Calculated properties

Task: estimate the HSE06 on r2SCAN geometries result for an O atom (bonded to 1 In, 1 Ga and 1 Zn; 2.90 Å from the defect) at an O vacancy holding one H (charge -1; as H on metal; the missing O was bonded to 1 In and 2 Ga; nearest metals Ga at 1.7 Å, Ga at 2.1 Å, Ga at 2.5 Å, In at 3.2 Å and In at 3.4 Å) in amorphous multicomponent oxide with In, Ga and Zn cations in a mole ratio of 1:2:1 (remark: such values missed their lab check; a learned potential made the glass; metals trap two of the electrons, and in HSE06 such forms are almost never as stable as charge +1; includes a lasting rearrangement of the glass).
Answer: ¹⁷O quadrupole coupling C_Q (eQV_zz/h) -3.82 MHz

Task: estimate the CCSD(T)//ωB97X-D3(BJ) result for the gas-phase dissociative electron attachment e⁻ + ZnCl2(SMe2) → ZnCl(SMe2)⁻ (as loosely held pieces) + Cl (remark: not checked against measurements).
Answer: thermodynamic threshold (T = 0 K) 2.73 eV

Task: estimate the r²SCAN result for tetragonal (P42/nmc) ZrO2 co-doped with La on 3.12% and Sc on 3.12% of the cation sites, with compensating vacancies on 1.56% of the O sites (stress-free, one quasi-random Zr30LaScO63 cell) (remark: the same calculation in r2SCAN+rVV10 missed its lab check).
Answer: E − E_Pca2_1 9.9 meV per formula unit

Task: estimate the r2SCAN+rVV10 result for the band of the Ir-C stretch of CH2 bonded to C and Ir (mixed with the skeletal bend at CH bonded to two C, Ir and Pt; skeletal bend at C bonded to three C and Pt; one mode per cell) at the reacting site after the step Pt(MeCp)Me3 → C9H15Pt* + H* (Pt(MeCp)Me3 dissociates at a C-H bond of the ring's methyl) on clean Ir(111) (1.0 nm² cell) (remark: such values missed their lab check in r2SCAN+rVV10; the product may have lower forms).
Answer: harmonic vibrational wavenumber ν̃ 480 cm-1 and ω_harm (D in place of H) 461 cm-1